First-principles data

W(110) (clean surface), surface W atom (bonded to H and 10 W; level with the adsorbate-free surface's top heavy atom; one of 2 alike) beside the adsorbed product of the step H2O → OH* + H* (H2O dissociates at a bond to H), coverage 0.88 per nm² | r²SCAN+rVV10 (remark: the product may have lower forms) | d_W-H 1.92 Å | W-W bond length (min) 2.67 Å | length of the longest tungsten–tungsten bond 3.17 Å